Computed values

| Crystal | Space group | System | Theory | Result |
|---|---|---|---|---|
| V5O6 | P-1 | element: Li | derived from the filling of voids (a learned potential's choice of filling) | Li insertion capacity 75 mAh/g |
| ScInN | Pmmn | - | DFT-r2SCAN | net magnetic moment μ 0.00 μB/atom |
| Zn3TeSe2O4 | P21 | - | r²SCAN+rVV10 | volume per atom 17.0 Å3/atom |
| Ta(CN2)N | P42/m | - | r²SCAN+rVV10 | net magnetic moment μ 0.00 μB/atom |